[ωB97M-V//r2SCAN+rVV10 with a CCSD(T) cluster correction] OH-terminated α-quartz SiO2(0001) (9.7 geminal silanols/nm²), etch step (*O)2SiF2 + HF(g) + NH3(g) → (*O)SiF3 + *OH + NH3(g) (HF breaking the Si-O back bond, with NH3 as the proton's relay), 1.44 nm^2 surface supercell (remark: not checked against measurements): combined adsorption energy of the two reactant molecules before reaction (negative = exothermic) = -1.28 eV, energy of the separated products relative to the separated reactants = 0.01 eV, energy change from the separated reactants to the products as adsorbed, desorption not included = -0.54 eV